Simulation summary

r2SCAN predicts that C on N's site at the threading screw (c-type) dislocation in AlN (P63mc) (Burgers vector [0001], line along [0001], lowest core structure found, one defect per 10.0 Å of line) has a distance between carbon and its closest atom in the bulk, charge -1 of 1.89 angstrom and a Löwdin atomic charge on C in the bulk (q = -1) of -1.23 e.